Computed values

TiO₂:S (rutile, 1 S_O in 8 f.u.) (stress-free, space group Cm, the ideal rutile cell's axes a ≤ b) was studied in r2SCAN+rVV10 (remark: not checked against measurements; undoped rutile TiO2 comes out much too soft; includes local shifts around the defects), where its mean Ti polar displacement along the a axis equals 0.110 angstrom, its b component of the average Ti polar displacement equals 0.100 angstrom and its average polar shift of Ti in the c direction equals 0.000 angstrom. Sn-doped anatase TiO₂ (1 Sn replacing Ti per 8 f.u.) ((001) film at +2% biaxial strain, space group P2, the ideal anatase cell's axes a ≤ b) was studied in DFT-PBEsol (remark: not checked against measurements; functionals disagree on whether it's polar; includes local shifts around the defects), where its mean Ti polar displacement along the a axis equals 0.006 angstrom, its b component of the average Ti polar displacement equals 0.006 angstrom and its average polar shift of Ti in the c direction equals 0.000 angstrom.